Computed values

| Compound | Symmetry | Method | Density [g/cm³] | Energy above competing phases [meV/atom] | Cohesive energy [eV/atom] |
|---|---|---|---|---|---|
| NaZnInS3 | R3m | r²SCAN | 4.03 | 17 | 3.34 |